Crystal, Space group, Functional, Remark, Result
triclinic Sr5Cr3F19, "P1, #1", r2SCAN, -, V/N 13.7 Å³/atom
trigonal Ba4Ir2O9, "P-3m1, #164", "r²SCAN+DMFT at 600 K, paramagnetic", -, equal-time local moment from DMFT 1.736 μB; DMFT local moment m_loc on long timescales 1.05 μB; gap in the paramagnetic DMFT spectral function 0.0 eV
hexagonal Li3V2Sb4(10-12) slab, "P6_3/mmc, #194", PBEsol, -, work function 3.72 eV
garnet-type Co3Al2Si3O12, -, r²SCAN+U+rVV10, -, max. atomic moment 2.68 μB; μ_0M_s 0.00 T; energy change from FM to the most stable non-FM ordering -1 meV per magnetic atom
monoclinic Ga3BN4, "Cm, #8", HSE06, -, calculated band gap 3.64 eV
orthorhombic Mg3WN4, "Pmn2_1, #31", r2SCAN, -, ρ 5.05 g/cm³; E_hull (compound itself excluded from the hull) -153 meV atom⁻¹; E_coh per atom 5.11 eV atom⁻¹
Cu3Au-type TiPt3, -, the RPA on formation and cohesion (on r²SCAN's orbitals), from hcp Ti, RPA formation energy -0.883 eV atom⁻¹
rhombohedral Ca3Ni7C2, "R-3m, #166", r2SCAN, -, formation energy per atom -0.14 eV atom⁻¹
orthorhombic V2Rh5Si, "Pbam, #55", r2SCAN, -, formation energy per atom -0.59 eV atom⁻¹
Sr2MoO5, P1, HSE06, -, V/N 16.6 Å³/atom
Al17O21N3, P1, r2SCAN, -, ρ 3.70 g/cm³; E_hull (compound itself excluded from the hull) 52 meV atom⁻¹; E_coh per atom 6.31 eV atom⁻¹
CaNi3Al2, P6/mmm, r²SCAN+rVV10, -, V/N 14.7 Å³/atom